DFT results

CrVO4-type gallium orthophosphate | r2SCAN+U | density 4.43 g/cm³ [experimental value: GaPO4 (P3121): density 3570 kg/m³]
Ni₃Sn₄ (C2/m) | DFT (r2SCAN) | density 8.68 g/cm³ | energy relative to the most stable decomposition products 9 meV/atom | DOS at the Fermi level 0.39 per eV per atom [experimental value: density 8.64 g/cm³]
TmPdAl (Pnma) | DFT (r2SCAN) | density 8.77 g/cm³ | energy relative to the most stable decomposition products -51 meV/atom | DOS at the Fermi level 0.39 per eV per atom
HfTe4 (P4/mcc) | rev-vdW-DF2 | density 7.41 g/cm³ | energy relative to the most stable decomposition products 7 meV/atom | DOS at the Fermi level 0.25 per eV per atom
YNi₄Cu₈ (I4/mmm) | DFT (r2SCAN) | density 8.54 g/cm³ | energy relative to the most stable decomposition products 35 meV/atom | cohesive energy (E_coh) 4.23 eV atom⁻¹ | DOS at the Fermi level 0.48 per eV per atom
ZnAl2 (P-3m1) | r2SCAN+D4 | density 4.31 g/cm³ | energy relative to the most stable decomposition products 25 meV/atom | DOS at the Fermi level 0.33 per eV per atom
Y₂GeS (R-3m) | DFT (r2SCAN) | density 4.97 g/cm³ | energy relative to the most stable decomposition products 36 meV/atom | cohesive energy (E_coh) 5.46 eV atom⁻¹ | DOS at the Fermi level 0.17 per eV per atom
Zn₃Al₂S₆ (Cm) | DFT (r2SCAN) | density 3.23 g/cm³ | energy relative to the most stable decomposition products 25 meV/atom | cohesive energy (E_coh) 3.76 eV atom⁻¹